First-principles data

rhombohedral Mn2MoN (R3m), under biaxial strain of -1% in the (11-20) plane | HISS | maximum spin magnetic moment on a single atom: 3.024 Bohr magnetons
BaRuGeO6 (P312) | SevenNet-l3i5 (machine-learned potential) | minimum optical phonon frequency ω_min at the Γ point (imaginary modes negative): 79.00 cm⁻¹
KTlIn2Cl4 (P2/m) | r2SCAN | cell volume per atom: 32 Å3/atom
DyNi2Pb (Fm-3m) | TM | magnetization M: 1.3 μB per atom